First-principles data

Sr2CaAsBr3 (P4/mmm); DFT-r2SCAN; density 3.765 g/cm3; mean nearest-neighbour distance 3.053 Å; lattice parameter a 6.194 Å; c 6.091 Å; average bond length from Ca to its 6 closest atoms 3.080 Å; average bond length from Sr to its 6 closest atoms 3.080 Å
Cu4ZrPd3 (Im-3m); DFT-PBEsol; density 10.01 g/cm3; mean nearest-neighbour distance 2.616 Å; lattice parameter a 6.041 Å; average bond length from Zr to its 8 closest atoms 2.616 Å; average bond length from Pd to its 8 closest atoms 2.616 Å
Na3ICl2 (C2/c); DFT-PBEsol; density 2.885 g/cm3; mean nearest-neighbour distance 2.823 Å; lattice parameter a 7.208 Å; unit-cell parameter b 12.54 Å; c 7.196 Å; β (conventional cell) 109.1 °
CdTaVO6 (Cm); DFT-PBEsol; density 6.478 g/cm3; mean nearest-neighbour distance 1.851 Å; lattice parameter a 9.641 Å; unit-cell parameter b 3.689 Å; c 6.993 Å; β (conventional cell) 114.9 °
ordered AgBr0.5Cl0.5 (P4/mmm); DFT-PBE; density 5.835 g/cm3; mean nearest-neighbour distance 2.852 Å; average bond length from Cl to its 6 closest atoms 2.867 Å; average bond length from Br to its 6 closest atoms 2.867 Å
GeSn2SiO8 (Imm2); DFT-PBE; density 5.987 g/cm3; mean nearest-neighbour distance 1.876 Å; lattice parameter a 6.523 Å; unit-cell parameter b 6.558 Å; c 6.044 Å; average bond length from Si to its 6 closest atoms 1.859 Å
ordered Al0.5Ga0.5Cl3 (C2); PBE+D3(BJ); density 2.815 g/cm3; mean nearest-neighbour distance 2.338 Å; lattice parameter a 5.995 Å; unit-cell parameter b 10.38 Å; c 6.185 Å; β (conventional cell) 108.4 °
ScTiFe2O6 (R3); DFT-PBE (remark: not the ground state); density 4.575 g/cm3; mean nearest-neighbour distance 1.972 Å; lattice parameter a 5.181 Å; c 14.08 Å; average bond length from Ti to its 6 closest atoms 2.002 Å; average bond length from Sc to its 6 closest atoms 2.125 Å